Calculated properties

monolayer SnS2 on a polar monolayer of CuGaP2Se6, √3×√3 on 1×1 cells, rotated by 30°, the polar layer strained to fit, the polar layer's dipole away from SnS2, which lies on its side without the Cu | optB86b-vdW (remark: not checked against measurements; sensitive to the choice of valence shells) | interlayer binding energy 20.57 meV/Å² | interlayer spacing between the facing atomic planes 3.060 Å
the reaction Zr(CH3O)(MeCp)2* → Zr(MeCp)2* + CH3O* on Si-terminated ZrSi2(021) (axes c < a < b) | harmonic transition-state theory on rev-vdW-DF2 (remark: this method missed its lab check on barriers; the barrier may be far too high, as the top wasn't joined to the reactant; no saddle, as the path falls straight to the products) | log10 of the forward rate constant in s⁻¹ (200 °C) 3.4 | log10 of the forward rate constant in s⁻¹ (300 °C) 5.0 | log10 of the forward rate constant in s⁻¹ (400 °C) 6.1 | log10 of the backward rate constant in s⁻¹ (300 °C, per site at unit coverages) -1.4
polar orthorhombic Hf₀.₅Zr₀.₅O₂ (No. 29) with 3.12% of the anions replaced by N and 1.56% of the O sites vacant to balance charge, film orientation (001), -2% biaxial strain, single quasi-random Hf₁₆Zr₁₆O₆₁N₂ supercell, lowest unconstrained path located for switching 32 formula units | DFT-PBEsol (remark: not checked against measurements; the path passes a structure below both polar states) | switching barrier 37.6 meV per formula unit
reaction Cu(acac)2* + H* → Cu(acac)* + Hacac* on Al/Cu-terminated η2-CuAl(001) (axes b < c < a), Hacac: acetylacetone (enol), acac: acetylacetonate | RPBE//rev-vdW-DF2 (remark: the path's real top is probably higher; only an estimate, as no saddle converged) | activation barrier from the separately adsorbed reactants 1.59 eV
thermal ALD of Rh on Rh(211) from Rh(cod)Cp, then O2, doses: 10 Pa for 2 s then 100 Pa for 10 s, with 5 s purges, cod: 1,5-cyclooctadiene | a mean-field microkinetic model on r2SCAN+rVV10//rev-vdW-DF2 (worse than guessing on published processes) (remark: this model missed its lab check; depends on steps whose barriers are unknown; every site acts as a step edge in the model; the precursor already loosens a ligand as it lands; the model has no sink for the precursor's carbon, so any that stays limits growth; crowding rests on a rough rule; saturation is unsure, as dense layers rebuild the surface; the slab's lower magnetic state isn't used; near this end, the cycles swing, perhaps falsely, and their mean is taken) | lowest temperature of the ALD window (scanned from 50 to 400 °C) 200 °C
extra Sn atom in organosilicate glass (SiCOH) with one methyl group to three Si, total charge +2, E_F halfway between the band edges, sample mean over cells with the metal at each cell's lowest-energy site | HSE06 on r2SCAN geometries (remark: not checked against measurements; the glass is a bond-switching model) | solution energy (against a free Sn atom) 0.15 eV
amorphous In-Ga-Zn oxide (In:Ga:Zn = 3:1:1), O atom (neighbours Ga at 1.87 Å (which has 4 O), In at 2.19 Å (5 O), In at 2.26 Å (3 O), In at 2.29 Å (6 O); 2.47 Å from the defect) at an O vacancy with one H 2.7 Å away (charge -1; as H on metal; the missing O was bonded to 2 In and 1 Ga; the metals nearest to the vacant site are In at 1.5 Å, Ga at 1.7 Å, In at 2.9 Å, Zn at 3.2 Å and In at 3.3 Å) | LAK on r2SCAN geometries (remark: such values missed their lab check; a learned potential made the glass; metals trap two of the electrons, and in HSE06 such forms are almost never as stable as charge +1; includes a lasting rearrangement of the glass) | quadrupole coupling C_Q of ¹⁷O 2.54 MHz | field-gradient asymmetry η 0.33
adsorbate-free Ge(100) with tilted dimers in a p(2×2) arrangement, gain peak (mostly the umbrella of CH3 bonded to N) in the infrared difference spectrum (after less before, reacting groups only, field normal to the surface, 20 cm-1 line width) of the step Hf(NMe2)4 → Hf(NMe2)3* + NMe2*, lateral cell size 1.3 nm² | r2SCAN+rVV10 (remark: not checked against measurements; the product may have lower forms) | infrared intensity gained (per cell, as that of one line of the same height) 2.3 km/mol
SiH3Cl adsorbed on Si-terminated CoSi2(111) precovered with 3.4 (EtCp) per nm², 1.49 nm² cell | optB88-vdW//rev-vdW-DF2 (remark: the same calculation in rev-vdW-DF2 missed its lab check on clean surfaces; the layer has a lower arrangement that the search missed; the clean surface's cell may differ in width) | change in adsorption energy from the clean surface (positive if weaker) -0.09 eV
hydroxylated HfO₂(001) of the monoclinic phase, with 7.6 bridging OH groups per nm², reaction O-H* + O-Sn(NMe2)3* → (O)2Sn(NMe2)2* + HNMe2 (later ligand exchange; following O-H* + Sn(NMe2)4 → O-Sn(NMe2)3* + HNMe2; the grafted Sn is bonded to two O and one OH of the surface), periodic cell with a 1.06 nm² cross section | RPBE//r2SCAN+rVV10 (remark: not checked against measurements) | reaction energy (to the separated products) -0.77 eV | reaction energy (to the adsorbed products, before desorption) -0.70 eV | desorption energy of the gaseous product -0.07 eV
2H-MoS2 (P63/mmc) with P on 1.56% of the S sites (5.8×10²⁰ cm⁻³), bulk layered crystal, periodic array of neutral dopants, at the undoped r2SCAN+rVV10 lattice, no spin-orbit coupling | r2SCAN on r2SCAN+rVV10 geometries (remark: not checked against measurements) | band velocity relative to the undoped band's (corrected for the array's band folding, at the Fermi surface) 0.93 | spectral weight kept by the unfolded band (at the Fermi surface) 80 % | share of the band on P (at the Fermi surface) 5.7 % | share of the band on the replaced atom before doping (at the Fermi surface) 0.5 %
bare, unpassivated (101̄0) AlN, surface Al atom (bonded to H and 3 N; 0.1 Å above the adsorbate-free surface's top heavy atom) beside reacted SiH3(NMe2) (split into C2H8NSi (on Al and N) and H (on Al)), θ = 1.08 nm⁻² | PBEsol ΔSCF on r2SCAN+rVV10 geometries (remark: its lab check passed, but had no case like this; other products may be lower) | core-level Al 2p3/2 binding-energy shift (relative to the substrate's own line) 0.48 eV